RPBE//rev-vdW-DF2 gives CCCC* → 2 C2* on Ir(111) (remark: not checked against measurements) a surface reaction energy ΔE, each adsorbate in its own cell of 0.09 eV.